Calculated properties

Task: estimate the B3LYP-D4/C-PCM result for aqueous Si–O scission in a Si(OSiH3)2F-OSiH3 cluster used to model SiO2 (H2O as the attacking species, H2PO4⁻ as the assisting anion) (3 additional explicit water molecules, 1 M etchant, associative mechanism) (remark: this method missed its lab check).
Answer: Gibbs energy change at 25 °C on going from the structure at the foot of the ωB97M-V barrier to the one at its top 53.4 kJ mol⁻¹

Task: estimate the B3LYP-D4/C-PCM result for Si–O hydrolysis (cluster: SiF3-OSi(OSiH3)3, model for: SiO2, reagent and solvent: water) (model with 3 extra explicit waters, reacting associatively in pure water) (remark: this method missed its lab check).
Answer: Gibbs energy change at 25 °C on going from the structure at the foot of the ωB97M-V barrier to the one at its top 31.6 kJ mol⁻¹

Q: What does B3LYP-D4/C-PCM give for Si(OH)2F-OSiH3 + NH4⁺/F⁻ (aqueous Si–O cleavage, SiO2 cluster model) (associative mechanism, 3 additional explicit waters, preformed etchant complex at 1 mol/L) (remark: this method missed its lab check)?
A: The Gibbs energy change at 25 °C on going from the structure at the foot of the ωB97M-V barrier to the one at its top is 67.2 kJ mol⁻¹.

Task: estimate the B3LYP-D4/C-PCM result for the wet-etch step in which aqueous OH⁻ breaks the Ga-P bond of the GaP cluster model Ga(OH)2(H2O)-PH2 (microsolvated by 6 additional H2O, c(etchant) = 1 mol/L, bond hydrolysis) (remark: this method missed its lab check; the metal has fewer neighbors than in many solids, so may react far more easily than its film; the metal may hold too few waters; ωB97M-V's barriers on metals are below measured ones).
Answer: Gibbs energy change at 25 °C on going from the structure at the foot of the ωB97M-V barrier to the one at its top 94.0 kJ mol⁻¹

Q: What does B3LYP-D4/C-PCM give for the silicon nitride wet-etch step in which water, aided by NH3, cleaves the Si-N bond of the model cluster SiF3-N(SiH3)2 in aqueous solution (3 additional explicit water molecules, 1 M etchant, associative mechanism) (remark: this method missed its lab check; ωB97M-V's Si-N barriers are far below those from measured etch rates)?
A: The Gibbs energy change at 25 °C on going from the structure at the foot of the ωB97M-V barrier to the one at its top is 56.9 kJ mol⁻¹.

Q: What does B3LYP-D4/C-PCM give for Si–N bond cleavage by aqueous HF2⁻ in the silicon nitride cluster model Si(NH2)3-NHSi(OH)3 (3 additional explicit water molecules, 1 M etchant, associative mechanism) (remark: this method missed its lab check; probably overstates the barrier, as another protonated group would leave first; ωB97M-V's Si-N barriers are far below those from measured etch rates)?
A: The Gibbs energy change at 25 °C on going from the structure at the foot of the ωB97M-V barrier to the one at its top is 43.9 kJ mol⁻¹.

Task: estimate the B3LYP-D4/C-PCM result for the HF-induced splitting of the Si–N bond in a water-solvated silicon nitride cluster (Si(NHSiH3)(NH2)2-NH2) (3 additional explicit water molecules, 1 M etchant, associative mechanism) (remark: this method missed its lab check; ωB97M-V's Si-N barriers are far below those from measured etch rates).
Answer: Gibbs energy change at 25 °C on going from the structure at the foot of the ωB97M-V barrier to the one at its top 12.1 kJ mol⁻¹

Task: estimate the B3LYP-D4/C-PCM result for the cleavage by aqueous H3PO4 of the Si–N bond of Si(OH)2-NH in cyclic Si(OH)2NH(SiH2NH), a cluster model for silicon nitride (3 additional explicit water molecules, 1 M etchant, associative mechanism) (remark: this method missed its lab check; rough, as its top isn't a saddle; ωB97M-V's Si-N barriers are far below those from measured etch rates).
Answer: Gibbs energy change at 25 °C on going from the structure at the foot of the ωB97M-V barrier to the one at its top -2.0 kJ mol⁻¹